Calculations on a surface Al atom (bonded to 3 N, and to N of the adsorbate; level with the adsorbate-free surface's top heavy atom) beside intact adsorbed SiH3(NiPr2) on clean AlN(10-10) surface (coverage 1.08 per nm²) with HSE06 ΔSCF on r2SCAN+rVV10 geometries (remark: its lab check passed, but had no case like this; its calibration, in a metal, may not carry over; at best metastable, as a reacted form is lower) yield a core-level Al 2p3/2 binding energy (from the vacuum level of the adsorbate-free surface, calibrated to one measured line) of 78.00 eV.